Computed values

crystal  symmetry  system  theory  remark  result
AlN  -  C at the Al position (C(Al)), charge +2, spin 1/2, about Cs symmetry, nucleus: Al with 4 N at 1.89 to 1.90 Å, 4.61 Å from the atom with the most spin, mean of 2 alike  DD-PBE0 on HSE06 geometries  the isotropic part lacks core polarization  isotropic component of the aluminum-27 hyperfine interaction 4.67 MHz; ²⁷Al anisotropic hyperfine constant b (A∥ = a + 2b) 1.17 MHz
gas-phase reaction Ge(NMe2)4 → GeH(NMe2)3 + MeN=CH2  -  -  r2SCAN-D4//PBE0-D3(BJ)  not checked against measurements  ΔH‡_298K for a single step 281.5 kJ mol⁻¹
gas-phase dissociation PMe2(NCO) → PMe(NCO) + CH3  -  -  r2SCAN-D4//ωB97X-D3(BJ)  not checked against measurements  energy required to break the bond at T = 0 K 2.73 eV
gas-phase silylation reaction TiF₄ + SiH₂Cl₂ → Ti(SiHCl₂)F₃ + HF  -  -  CCSD(T)//ωB97X-D3(BJ)  not checked against measurements  enthalpy change of the reaction at 298 K 192.8 kJ mol⁻¹
HfO2  Pca21  Ru migration by the interstitial mechanism, path: the lowest for long-range travel along one line, charge +2  HSE06 hybrid DFT  a rival form or path lies close; a doubtful electronic state; not checked against measurements  ΔV_m (> 0 if the migration barrier rises under compression) 3.1 Å3; rate of change of the diffusion barrier with equibiaxial tensile strain in the (001) plane -12 meV/%; strain derivative of the migration barrier for uniaxial stress along [100] (tensile strain positive) 40 meV/%
ZnInGaO₄  No. 160  P at the Ga position (P(Ga))  DD-RSH-CAM  a further charge may be stable  maximum stable charge state 2 e; lower end of the stable charge-state range 0.00 e
MgO  -  Bi at the Mg position (Bi(Mg)), defect charge +1, concentration 1e20 cm⁻³, carrier-phonon scattering not included  HSE06 (partly with r2SCAN force constants) + T-matrix and Boltzmann transport  the same calculation in r2SCAN missed its lab check on dopants that give free carriers; the defect's scattering is probably a little low  lattice thermal conductivity κ_L at room temperature including only the force-constant perturbation of the defect 40.7 W m⁻¹ K⁻¹
Zr  No. 194  substitutional Al solute on the Zr site at the (0001) deformation fault (I2)  PBEsol on r2SCAN geometries  not checked against measurements  E_seg at the site nearest the fault plane, negative for binding -0.170 eV
amorphous indium gallium zinc oxide with an atomic ratio of In:Ga:Zn = 2:2:1  -  In atom (bonded to 6 O at 2.05 to 2.41 Å), defect-free quenched configuration #8  r2SCAN with semicore states  such values missed their lab check, which had only other elements; a learned potential made the glass  indium-115 quadrupolar coupling C_Q -271 MHz
the reaction CH3C* + O* → CH2C* + OH* on Mo(110)  -  -  harmonic transition-state theory on r2SCAN+rVV10//rev-vdW-DF2  the same calculation in rev-vdW-DF2 missed its lab check on barriers  base-10 logarithm of the per-site forward rate constant in s⁻¹ at 200 °C and unit coverages -3.8; base-10 logarithm of the per-site forward rate constant in s⁻¹ at 300 °C and unit coverages -1.0; base-10 logarithm of the per-site forward rate constant in s⁻¹ at 400 °C and unit coverages 1.0; lg(k_rev/s⁻¹) at 300 °C, site-normalised, unit coverages 7.9
second transition state in the aqueous cleavage of the Si-H bond of Si(SiH3)(PH2)(OH)-H (a cluster model of silicon with phosphorus) by HF  -  3 further explicit waters, etchant at 1 mol/L, associative path; at this point: Si-H breaks and H transfer  ωB97M-V/SMD//B3LYP-D4  -  Wiberg bond order (WBO) of the silicon–hydrogen bond to the leaving group 0.35; central Si atomic charge (IAO) 1.13 e; IAO charge q(H) of the leaving atom -0.28 e
(101) VAl₃ surface  No. 139  outer planes as cut: Al/Al/Al/V at depths of 0.0/0.9/1.7/2.6 Å, axes: 3.8 × 3.8 × 8.3 Å  r2SCAN+rVV10//rev-vdW-DF2  not checked against measurements  surface energy γ (at mid-range chemical potentials) 2.0 J m⁻²
N occupying the oxygen site in amorphous 2:3:1 In-Ga-Zn oxide  -  O site, first shell in the undefected cell: 2 Ga at 1.95, 2.12 Å + 2 In at 2.13, 2.30 Å  HISS  a learned potential made the glass; not checked against measurements, and a related check on crystals missed; one site in one model  O-vacancy filling reaction energy vs. ½N₂ (q_empty = 0, q_filled = -1, E_F at CBM, favorable below zero) -1.08 eV; O-vacancy filling reaction energy vs. ½N₂ (q_empty = +2, q_filled = -1, E_F at CBM, favorable below zero) -2.32 eV
gaseous RhO(OH)  -  name: hydroxooxorhodium  ωB97X-D3(BJ)  -  zero-point vibrational energy 0.421 eV
bare Co(0001)  -  ordered monolayer of the thiol C11H24S (R-SH → RS* + ½ H2, R = undecyl), 4.76 molecules per nm², 1 per cell  r2SCAN+rVV10 on rev-vdW-DF2 geometries  not checked against measurements  grafting energy per molecule from the vapour onto the ungrafted surface (favourable when negative) -2.56 eV; substrate work function before coating 5.09 eV
surface reaction CH₃C(ads) + O(ads) → CH₂C(ads) + OH(ads) on Cu(111)  -  -  rev-vdW-DF2  this method missed its lab check  reaction barrier referenced to the separately adsorbed reactants 0.83 eV
gas-phase reaction PH2Me → PH + CH4  -  -  transition-state theory on ωB97M-V//PBE0-D3(BJ)  not checked against measurements; the program warned about an electronic state; the products need a change of spin  log10 k_uni (s⁻¹) in the high-pressure limit at 200 °C -14.6; log10 k_uni (s⁻¹) in the high-pressure limit at 300 °C -9.6; log10 k_uni (s⁻¹) in the high-pressure limit at 400 °C -6.1
gaseous ethylamine (EtNH2)  -  N atom (bonded to 2 H and C), isolated molecule  r2SCAN ΔSCF on r2SCAN+rVV10 geometries  -  N 1s CEBE (vs. vacuum, calibrated to one measured line) 404.86 eV; N 1s binding energy shift relative to N bonded to 3 H in gas-phase NH₃ -0.66 eV; initial-state contribution to the N 1s core-level shift relative to N bonded to 3 H in gas-phase NH₃ -0.01 eV; final-state term of ΔBE(N 1s) vs. gas-phase NH₃ (reference N bonded to 3 H) -0.65 eV
adsorbed (CH3)3In on a bare Cu₂O(111) surface  -  0.81 intact molecules per nm²  rev-vdW-DF2//r2SCAN+rVV10  not checked against measurements; partly dissociated, with a bond stretched by over 18%; the surface is metastable, as it has a lower form  adsorption energy E_ads (negative = exothermic) -1.90 eV
an O vacancy in amorphous In-Ga-Zn oxide (In:Ga:Zn = 3:1:1)  -  168-atom sample no. 8  HISS  a learned potential made the glass; not checked against measurements  CTL (+2/0) depth from the CBM, most stable site at each charge -0.46 eV
amorphous In-Zn-O with In:Zn = 1:5  -  In atom (neighbours O at 2.13, 2.15, 2.18, 2.18, 2.22 and 2.24 Å; nearest metal Zn at 2.97 Å; 2.58 Å from the defect) at interstitial H (charge 0; as H on metal; nearest metals Zn at 1.7 Å, Zn at 2.2 Å, Zn at 2.6 Å, In at 2.6 Å and Zn at 2.6 Å)  LAK on r2SCAN geometries  a learned potential made the glass; this form is never the stable one in HSE06  s contribution to the local spin moment in the PAW sphere -0.002 electrons; spin-up minus spin-down p occupancy of the atom's PAW sphere -0.004 electrons; net spin of d character in the atom's projector augmented-wave sphere -0.001 electrons
dissociative ionization of gaseous RuH(CO)₃ into Ru(CO)₃ + H⁺ + 2 e⁻ by electron impact  -  -  CCSD(T)//ωB97X-D3(BJ)  not checked against measurements  thermodynamic energy threshold E_thr at 0 K 16.14 eV
C₂H₂* → CHC* + H* on the Al-terminated θ-CuAl₂(001) surface  -  -  harmonic transition-state theory on optB88-vdW//rev-vdW-DF2  the same calculation in rev-vdW-DF2 missed its lab check on barriers; the surface itself rearranges  lg(k_rev/s⁻¹) at 300 °C, site-normalised, unit coverages 7.0
Cu adatom on Au(111)  -  -  transition-state theory on r2SCAN+rVV10  this method missed its lab check on barriers  hopping rate per path in the easiest direction at 25 °C 2.2e+10 s⁻¹; hopping rate per path in the easiest direction at 100 °C 5.7e+10 s⁻¹
amorphous indium gallium zinc oxide with an atomic ratio of In:Ga:Zn = 1:2:1  -  O atom (neighbours Ga at 1.85 Å (which has 4 O), Ga at 1.86 Å (3 O), Zn at 2.02 Å (4 O); 3.07 Å from the defect) at an O vacancy (charge +1; the missing O was bonded to 3 Ga; nearest metals Ga at 1.7 Å, Ga at 2.7 Å, Ga at 3.2 Å, Zn at 3.3 Å and Zn at 3.4 Å)  r2SCAN meta-GGA  a learned potential made the glass; this form is never the stable one in HSE06  s contribution to the local spin moment in the PAW sphere 0.007 electrons; spin-up minus spin-down p occupancy of the atom's PAW sphere 0.062 electrons
the reaction Ir(CH2CHCH)(CO)3* → Ir(CO)3* + CH2CHCH* on Ir(211)  -  -  RPBE//rev-vdW-DF2  the barrier may be far too high, as the path may not begin at the reactant's lowest pose; only an estimate, as no saddle converged  energy barrier for the surface reaction from the adsorbed initial state 0.76 eV
fluorinated bixbyite In2O3(111), with 3.4 F per nm²  -  reaction In(PMe3)* + 3 F* → In vacancy + InF3(PMe3)(g) at a top In atom (originally bonded to 3 O and 3 F), 1.78 nm² cell  RPBE//r2SCAN+rVV10  not checked against measurements; a state may be metastable  desorption energy of the volatile etch product 2.72 eV
amorphous In-Zn-O with In:Zn = 1:2  -  Zn atom (bonded to 5 O at 2.01 to 2.33 Å), defect-free quenched configuration #1  HSE06 on r2SCAN geometries  such values missed their lab check; a learned potential made the glass  QCC C_Q for Zn-67 -15.9 MHz
vacancy-compensated Si-doped Al₀.₆₇Sc₀.₃₃N in the layered hexagonal phase, kept flat, with 12.5% Si and 4.17% vacancies per cation site  -  stress-free, Al₂₄Sc₁₆Si₆N₄₈ SQS supercell, one configuration  r2SCAN+rVV10  -  average effective coordination number of Al 4.5; mean bond length of aluminum atoms 1.968 angstrom; average effective coordination number of Sc 4.7; mean bond length of scandium atoms 2.099 angstrom; average effective coordination number of Si 3.9; mean bond length of silicon atoms 1.811 angstrom
the aqueous cleavage of the Si-N bond of SiF3-N(SiH3)2 (a cluster model of silicon nitride) by OH⁻  -  3 further explicit waters, etchant at 1 mol/L, associative path  PBE0-D3(BJ)/SMD//B3LYP-D4  this method missed its lab check; no saddle was found, so a constrained structure stands in for it; in ωB97M-V/SMD it lies below a neighboring minimum, so is no barrier from that side  Gibbs free energy of the first transition state (Si-O bond formation and H transfer) relative to the separated reactants at 25 °C 35.5 kJ mol⁻¹
Mo monomer on Ru(0001) with a quarter of the first-layer atoms replaced by Ta  -  -  transition-state theory on r2SCAN+rVV10  not checked against measurements; the added element's arrangement is assumed  hopping rate per path in the easiest direction at 25 °C 3.2e-13 s⁻¹; hopping rate per path in the easiest direction at 100 °C 3.4e-08 s⁻¹; hopping rate per path in the easiest direction at 250 °C 0.019 s⁻¹; hopping rate per path in the easiest direction at 400 °C 28 s⁻¹
gaseous GaO(OH)  -  name: hydroxooxogallium  ωB97X-D3(BJ)  -  distance from the Ga centre to the nearest ligand O atom 1.642 angstrom; center-to-ligand d_max(Ga–O) 1.746 angstrom; O-Ga-O bond angle 177 °